First-principles data

We ran r2SCAN on CuPd14Sc (P4/mmm) and found that its mean Bader effective charge Q_B of Sc is 1.65 e, its mean Bader effective charge Q_B of Pd is -0.14 e and its mean Bader effective charge Q_B of Cu is 0.31 e.
We ran r2SCAN on Ac2N6NpPa (P21/c) and found that its mean Bader effective charge Q_B of Ac is 2.11 e, its mean Bader effective charge Q_B of Pa is 2.53 e, its mean Bader effective charge Q_B of Np is 2.42 e and its mean Bader effective charge Q_B of N is -1.53 e.
We ran r2SCAN on RhPd3B2 (C2/m) and found that its mean Bader effective charge Q_B of Rh is -0.21 e, its mean Bader effective charge Q_B of Pd is -0.10 e and its mean Bader effective charge Q_B of B is 0.25 e.
When Hf5Mg3 (Pmm2) is calculated with r2SCAN, the mean Bader effective charge Q_B of Mg is 1.20 e and the mean Bader effective charge Q_B of Hf is -0.69 e.
When Br6Na2Sn (P-31m) is calculated with r2SCAN+rVV10, the mean Bader effective charge Q_B of Na is 0.87 e, the mean Bader effective charge Q_B of Sn is 1.80 e and the mean Bader effective charge Q_B of Br is -0.59 e.
We ran r2SCAN+rVV10 on H6Na2O6Pd (P-3) and found that its mean Bader effective charge Q_B of Na is 0.89 e, its mean Bader effective charge Q_B of Pd is 1.53 e, its mean Bader effective charge Q_B of O is -1.14 e and its mean Bader effective charge Q_B of H is 0.59 e.
When As4Co3La2Pd (P-4m2) is calculated with r2SCAN, the mean Bader effective charge Q_B of La is 1.56 e, the mean Bader effective charge Q_B of Co is -0.01 e, the mean Bader effective charge Q_B of Pd is -0.46 e and the mean Bader effective charge Q_B of As is -0.66 e.
We ran r2SCAN+U on MgMnO6Y2 (P21/c) and found that its mean Bader effective charge Q_B of Y is 2.24 e, its mean Bader effective charge Q_B of Mg is 1.75 e, its mean Bader effective charge Q_B of Mn is 2.00 e and its mean Bader effective charge Q_B of O is -1.37 e.